Calculated properties

orthorhombic NbSi in Cmcm | r2SCAN meta-GGA | unit cell dimension a 3.512 Å | b-axis lattice constant 9.405 Å | cell length c 3.717 Å | D_calc 6.546 g/cm³ | avg. NN distance rNN 2.503 Å | minimum pair distance r_min around Nb sites 2.621 Å
rhombohedral Hg2Mg3Te5 in R3m, under 1 GPa pressure | HSE06 hybrid DFT | unit cell dimension a 4.574 Å | cell length c 55.56 Å | D_calc 5.505 g/cm³ | avg. NN distance rNN 2.785 Å | smallest first-neighbour distance of mercury 2.811 Å | maximum first-shell bond length around mercury 2.823 Å
triclinic AuSrF5 in P-1 | DFT (PBEsol) | unit cell dimension a 4.592 Å | b-axis lattice constant 4.642 Å | cell length c 6.317 Å | D_calc 5.168 g/cm³ | avg. NN distance rNN 2.034 Å
tetragonal Cu2RuTa in I4/mmm | r2SCAN meta-GGA | unit cell dimension a 3.636 Å | cell length c 8.183 Å | D_calc 12.56 g/cm³ | avg. NN distance rNN 2.571 Å
orthorhombic CuLi4NCl2 in Immm | r2SCAN meta-GGA | unit cell dimension a 3.618 Å | b-axis lattice constant 5.924 Å | cell length c 11.62 Å | D_calc 2.349 g/cm³ | avg. NN distance rNN 2.078 Å
tetragonal Al3Mn4Si in P4/mmm, (001) biaxial strain, ε = +0.75% | DFT (PBEsol) | unit cell dimension a 2.859 Å | cell length c 11.74 Å | D_calc 5.687 g/cm³ | avg. NN distance rNN 2.479 Å | smallest first-neighbour distance of silicon 2.388 Å | maximum first-shell bond length around silicon 2.388 Å
BaSrAuSb in F-43m | r2SCAN meta-GGA | unit cell dimension a 8.087 Å | D_calc 6.827 g/cm³ | avg. NN distance rNN 3.502 Å
tetragonal In2Pt2CdMg in P-4m2, (001) biaxial strain, ε = +2% | r2SCAN meta-GGA | unit cell dimension a 4.593 Å | cell length c 6.189 Å | D_calc 9.620 g/cm³ | avg. NN distance rNN 2.763 Å | smallest first-neighbour distance of cadmium 2.789 Å | maximum first-shell bond length around cadmium 2.789 Å
Pt2Se3Te in P3m1, at 0.5 GPa | r²SCAN+D3(BJ) | unit cell dimension a 3.820 Å | cell length c 10.15 Å | D_calc 9.774 g/cm³ | avg. NN distance rNN 2.557 Å | smallest first-neighbour distance of selenium 2.532 Å | maximum first-shell bond length around selenium 2.559 Å
BaCu2O3 in Cmmm | r2SCAN meta-GGA | unit cell dimension a 3.983 Å | b-axis lattice constant 11.53 Å | cell length c 3.899 Å | D_calc 5.793 g/cm³ | avg. NN distance rNN 2.026 Å
tetragonal BiCa2K2As in P4mm, (001) biaxial strain, ε = -0.75% | r2SCAN meta-GGA | unit cell dimension a 5.202 Å | cell length c 8.134 Å | D_calc 3.337 g/cm³ | avg. NN distance rNN 3.177 Å | smallest first-neighbour distance of bismuth 3.181 Å | maximum first-shell bond length around bismuth 3.456 Å
orthorhombic Al2In2NP3 in Amm2, (001) biaxial strain, ε = -4.5% | r2SCAN meta-GGA | unit cell dimension a 3.716 Å | b-axis lattice constant 7.292 Å | cell length c 11.33 Å | D_calc 4.225 g/cm³ | avg. NN distance rNN 2.192 Å | smallest first-neighbour distance of aluminum 1.931 Å